Computed values

* gas-phase ion-pair formation e⁻ + SnMe(OH)2 → SnMe(OH)⁺ + OH⁻ + e⁻: CCSD(T)//ωB97X-D3(BJ) (remark: not checked against measurements) minimum energy thermochemically required for the reaction at 0 K 8.94 eV
* atomic F adsorbed on bare Ge(111), with adatoms and rest atoms (2×2), adsorbate surface density 0.60 × 10¹⁸ m⁻²: r²SCAN+rVV10 (remark: the gap nearly closes, so it's sensitive to the cell and method) deformation energy of the surface 0.69 eV, interaction energy (E_int) of the distorted fragments, adsorbate and surface -5.14 eV, nonlocal correlation contribution to the adsorption energy (dispersion) -0.04 eV, adsorption ΔZPE 0.05 eV, largest harmonic wavenumber of the adsorbed species 627 cm⁻¹
* the aqueous reaction HF + Si(OH)(OSiH3)3 → SiH3(OH) + SiF(OH)(OSiH3)2, undissociated molecules at 1 mol/L in pure water, no explicit solvent: r²SCAN-D4/SMD//B3LYP-D4 (remark: checked against only a few measurements; the continuum hydrates HF too weakly) ΔG_rxn at 25 °C -29.9 kJ/mol
* α-quartz SiO₂ [P3₂21], P-for-Si substitution adjacent to a F interstitial, charge +1, spin 1/2, about C1 symmetry, nucleus: O with 2 Si at 1.68 to 1.88 Å, with the most spin: r²SCAN on HSE06 geometries (remark: HSE06, which gave the structure, may spread the hole too far; in a test radical the isotropic part was over 25% off the all-electron value) isotropic part of the ¹⁷O hyperfine tensor -90.8 MHz, ¹⁷O dipolar hyperfine coupling T (A∥ = a_iso + 2T) -106 MHz
* C [Fd-3m], interstitial Mn, charge +1, no free-carrier scattering, 1e20 defects/cm³: r²SCAN + T-matrix and Boltzmann transport (remark: this method missed its lab check on dopants that give free carriers; rough, as a distortion around the defect is nearly unstable) mode-averaged phonon-defect scattering rate at ν = 4 THz 23 ns⁻¹, mode-averaged phonon-defect scattering rate at ν = 6 THz 860 ns⁻¹, mode-averaged phonon-defect scattering rate at ν = 8 THz 290 ns⁻¹, mode-averaged phonon-defect scattering rate at ν = 12 THz 230 ns⁻¹, mode-averaged phonon-defect scattering rate at ν = 16 THz 210 ns⁻¹, mode-averaged phonon-defect scattering rate at ν = 24 THz 190 ns⁻¹
* monoclinic Cu₅Sn₂S₇ [C2], r²SCAN geometry, b < c < a setting: r²SCAN+SOC + Boltzmann transport with a constant mean free path (remark: not checked against measurements) Δρ⊥/ρ0 (orbital, averaged over three axes, Bλ = 100 T·nm) 1.4 %, Δρ⊥/ρ0 (orbital, averaged over three axes, Bλ = 1000 T·nm) 38 %, orbital LMR at B × MFP = 100 T nm (mean of three axes) 0.84 %, orbital LMR at B × MFP = 1000 T nm (mean of three axes) 21 %
* the gas-phase ion-pair formation e⁻ + BMe(OMe) → B(OMe)⁺ + CH3⁻ + e⁻: ωB97M-V//ωB97X-D3(BJ) (remark: not checked against measurements) minimum energy thermochemically required for the reaction at 0 K 11.28 eV
* GaN, vacancy on the Ga sublattice adjacent to a H interstitial, charge 0, spin 1, about Cs symmetry, nucleus: H with 1 N at 1.03 Å, part of the defect, 2.73 Å from the atom with the most spin: r²SCAN on HSE06 geometries ¹H isotropic hyperfine coupling constant 0.70 MHz, ¹H anisotropic hyperfine constant b (A∥ = a + 2b) -1.23 MHz, spin-up minus spin-down electron count in the atom's Voronoi cell 0.007 electrons
* bare Ru(0001), reaction [C5H6O2]H* + Hf(NEtMe)4 → [C5H6O2]Hf(NEtMe)3* + HNEtMe (Hf(NEtMe)4 = tetrakis(ethylmethylamido)hafnium) at a full inhibitor layer of acetylacetone (enol) (bound by Hacac → C5H7O2* + ½ H2; 2.5 per nm²), 1.57 nm² cell: optB88-vdW//r²SCAN+rVV10 (remark: not checked against measurements; the top may be a constrained point on the way into the layer) apparent activation energy relative to the separated reactants -0.71 eV, activation energy Ea referenced to the adsorbed state 0.71 eV
* orthorhombic Hf0.5Zr0.5O2(100) on amorphous SiO2, O atom (bonded to 2 Hf at 2.08 to 2.23 Å and 2 Zr at 2.14 to 2.27 Å; 2.6 Å from the defect's centre; 5.1 Å into the orthorhombic Hf0.5Zr0.5O2 from the interface) at an O vacancy (charge +2; 5.7 Å into the orthorhombic Hf0.5Zr0.5O2 from the interface) in a stack: PBEsol ΔSCF on HSE06 geometries (remark: atoms' shifts narrowly missed their lab check; one small model of the interface; the alloy is an ordered stand-in; atoms move off their sites; the defect has rebonded away from its first site) core-level O 1s binding-energy shift (relative to the mean line inside the orthorhombic Hf0.5Zr0.5O2 without the defect) 0.44 eV, initial-state part of the O 1s shift (relative to the mean line inside the orthorhombic Hf0.5Zr0.5O2 without the defect) 0.42 eV, final-state (screening) component of the O 1s binding-energy shift with respect to the mean peak position inside the orthorhombic Hf₀.₅Zr₀.₅O₂ without the defect 0.02 eV
* the aqueous cleavage of the Si-H bond of SiH(SiH3)2-H (a cluster model of silicon) by OH⁻ with N(CH3)4⁺, 3 further explicit waters, etchant at 1 mol/L, its parts already together, associative path: r²SCAN-D4/SMD//B3LYP-D4 (remark: this method missed its lab check) relative Gibbs energy of the pre-reactive complex (25 °C, separated reactants as zero) 26.1 kJ/mol, Gibbs free energy of the first transition state (Si-O bond formation) relative to the separated reactants at 25 °C 49.1 kJ/mol, Gibbs free energy of the first intermediate (adduct) relative to the separated reactants at 25 °C 35.9 kJ/mol, Gibbs free energy of the second intermediate (bond cleaved, new group on the central atom) relative to the separated reactants at 25 °C 46.7 kJ/mol, ΔG of the product complex vs. separated reactants (25 °C) -55.1 kJ/mol
* cubic Si [Fd3̄m], interstitial Co at the coherent twin boundary on (111), q = +1: r2SCAN (remark: not checked against measurements) segregation energy at the lowest-energy site in the fault (negative = bound) -0.004 eV, segregation energy at the lowest-energy site near the fault (negative = bound) -0.009 eV
* molecular O₂ trapped interstitially in an amorphous In/Ga/Zn oxide, In:Ga:Zn = 2:3:1, average over void-adjacent sites, EF = EC, referenced to gas-phase O₂: DD-PBE0 (remark: a learned potential made the glass; not checked against measurements, and a related check on crystals missed; without dispersion) E_form, charge state 0 1.03 eV, E_form, charge state -1 0.01 eV, E_form, charge state -2 -1.13 eV
* LaNi2Si [R-3m]: RPBE (remark: not checked against measurements) (ρ₀λ)_a, constant mean free path 9.12 ×10⁻¹⁶ Ω m², ρ₀λ product along c (constant mean free path approximation) 25.3 ×10⁻¹⁶ Ω m², direction-averaged ρ₀λ product (constant mean free path approximation) 11.6 ×10⁻¹⁶ Ω m²
* bare Co(0001), C atom (bonded to N and 2 C) of intact adsorbed aniline, coverage 1.19 per nm²: PBEsol ΔSCF on r²SCAN+rVV10 geometries (remark: its lab check passed, but had no case like this) C 1s binding energy (referenced to the Fermi level, calibrated to one measured line) 285.91 eV
* bare, unpassivated NiSi(010) (space group No. 62, Pnma setting, b shortest), Cl atom (bonded to B, and to Si of the surface) of intact adsorbed BCl3, adsorbed at a surface density of 0.89 × 10¹⁴ per cm²: r²SCAN ΔSCF on r²SCAN+rVV10 geometries (remark: not checked against measurements; the thin slab distorts; the surface is metastable, as it has a lower form; at best metastable, as a reacted form is lower) Cl 2p3/2 core-level shift (CLS) from Cl bound to B in gas-phase BCl₃ after conversion to the vacuum scale by adding the adsorbate-free surface's work function -2.71 eV, Cl 2p3/2 CLS in the initial-state approximation, relative to Cl bonded to B in gas-phase BCl₃, after addition of the adsorbate-free slab's work function 0.40 eV, screening term in ΔEB(Cl 2p3/2) relative to B-bound Cl in BCl₃(g), with the adsorbate-free work function φ added to the Fermi-referenced EB -3.11 eV